Calculated properties

| formula | symmetry | method | estimated E_C − E_5d(Ce³⁺) [eV] |
|---|---|---|---|
| Na3GdI6 | C2 | PBEsol, at the ground state's structure | 1.00 |
| NaBa4Ga2B8O18Br3 | P42nm | r²SCAN+U, at the ground state's structure | 1.40 |
| Sr4Al6O12Te | I-43m | r²SCAN+U, at the ground state's structure | 0.25 |
| Gd₂GeB₂O₈ | P2₁/c | r²SCAN+U, at the ground state's structure | 0.88 |
| Ba₂SiS₄ | Pnma | r²SCAN+U, at the ground state's structure | 1.20 |
| Ca₂P₂S₆ | P2₁/c | r²SCAN+U, at the ground state's structure | 1.01 |
| YKP₂O₇ | P2₁/m | r²SCAN+U, at the ground state's structure | 1.06 |